Calculated properties

GGA-PBEsol predicts that Ni2O7P2(110) surface [#12] (thickness t = 5.0 Å) (remark: not the ground state) has a surface energy of 0.59 J/m².
HSE predicts that AgAu2InSb(11-20) surface [#156] (thickness t = 4.3 Å) (remark: doubtful: it includes the strain energy of another functional's geometry) has a surface energy of 0.47 J/m².
r²SCAN+SOC predicts that Pt6Zn5Zr(010) surface [#65] (thickness t = 18.0 Å) (remark: doubtful: it includes the strain energy of another functional's geometry) has a surface energy of 1.81 J/m².
GGA-PBEsol gives Heusler Au2InTh(110) surface (thickness t = 12.5 Å) a surface energy of 1.14 J/m².
r²SCAN gives Cd3MgSeTe3(11-20) surface [#156] (thickness t = 6.8 Å) a surface energy of 0.29 J/m².
r²SCAN gives the (100) surface of Nb6MoCr [I4/mmm] (6.8 Å film) (remark: doubtful: the cells may be in different spin or electronic states, so their differences needn't come from the stated change) a surface energy of 2.29 J/m².
r²SCAN predicts that the (100) surface of PbBrI [Pnma] (8.7 Å film) has a surface energy of 0.10 J/m².
GGA-PBEsol gives the (10-10) surface of Zr3Co2PtAl3 [P-62m] (12.0 Å film) a surface energy of 2.30 J/m².
WC gives the (100) surface of In4GaAs5 [I-4] (19.0 Å film) (remark: doubtful: it includes the strain energy of another functional's geometry) a surface energy of 0.81 J/m².
HSE gives the (11-20) surface of RuNi [P3m1] (3.9 Å film) (remark: doubtful: it includes the strain energy of another functional's geometry) a surface energy of 2.05 J/m².
GGA-PBEsol gives BaBi2Mg2(101) surface [#139] (thickness t = 17.6 Å) a surface energy of 0.53 J/m².
MACE-MPA-0 (machine-learned potential) gives SnTa8(110) surface [#139] (thickness t = 20.8 Å) a surface energy of 2.66 J/m².
GGA-PBEsol predicts that the (101) surface of Sr8Ca [I4/mmm] (10.6 Å film) has a surface energy of 0.46 J/m².
r²SCAN+rVV10 predicts that O4WZn(001) surface [#14] (thickness t = 10.3 Å) has a surface energy of 0.97 J/m².
HSE predicts that Ba3Ni2O6(101) surface [#139] (thickness t = 7.6 Å) (remark: doubtful: it includes the strain energy of another functional's geometry) has a surface energy of 0.46 J/m².
HSE12s predicts that the (001) surface of Ti2TaW2Mo4 [C2/m] (13.4 Å film) (remark: doubtful: it includes the strain energy of another functional's geometry) has a surface energy of 2.87 J/m².
r²SCAN+SOC predicts that Ag3Pt2(10-11) surface [#166] (thickness t = 9.6 Å) (remark: doubtful: it includes the strain energy of another functional's geometry) has a surface energy of 1.44 J/m².
GGA-PBEsol predicts that As6Sc5Ti(010) surface [#12] (thickness t = 11.4 Å) has a surface energy of 1.47 J/m².
HISS gives the (010) surface of NiAu5Cu6 [Cmmm] (5.8 Å film) (remark: doubtful: it includes the strain energy of another functional's geometry) a surface energy of 1.21 J/m².
r²SCAN gives the (010) surface of AgCuGeSe3 [Cc] (12.1 Å film) a surface energy of 0.35 J/m².
HISS predicts that Ir5V4W(110) surface [#123] (thickness t = 7.7 Å) (remark: doubtful: it includes the strain energy of another functional's geometry) has a surface energy of 3.61 J/m².
PBEsol+SOC gives CeLi3Sb2(10-10) surface [#164] (thickness t = 7.9 Å) a surface energy of 1.00 J/m².
r²SCAN+D4 gives Br6CaCsIn(11-20) surface [#149] (thickness t = 3.6 Å) a surface energy of 0.17 J/m².
HSE gives CoCu2Ni(11-20) surface [#187] (thickness t = 4.9 Å) (remark: doubtful: it includes the strain energy of another functional's geometry) a surface energy of 1.49 J/m².
GGA-PBEsol gives rhombohedral C6Ca(10-10) surface (thickness t = 6.2 Å) a surface energy of 2.74 J/m².
LDA+SOC gives Ge2LaMnPd(100) surface [#119] (thickness t = 4.2 Å) (remark: doubtful: it includes the strain energy of another functional's geometry) a surface energy of 1.54 J/m².
optB86b-vdW predicts that NiAs-type IrSb(11-20) surface (thickness t = 12.0 Å) (remark: doubtful: it includes the strain energy of another functional's geometry) has a surface energy of 1.29 J/m².
GGA-PBEsol gives the (010) surface of Ir7Rh3 [C2/m] (7.6 Å film) a surface energy of 3.26 J/m².
GGA-PBEsol predicts that Ga3RhSc3Si2(10-10) surface [#189] (thickness t = 5.7 Å) has a surface energy of 1.55 J/m².
HSE gives the (101) surface of Ag4CuZn5 [P4/mmm] (11.5 Å film) (remark: doubtful: it includes the strain energy of another functional's geometry) a surface energy of 1.05 J/m².
HSE12 predicts that the (010) surface of CrIr5 [Cmmm] (11.4 Å film) (remark: doubtful: it includes the strain energy of another functional's geometry) has a surface energy of 3.28 J/m².
GGA-PBEsol predicts that CHf2N2Nb(110) surface [#107] (thickness t = 9.0 Å) has a surface energy of 1.70 J/m².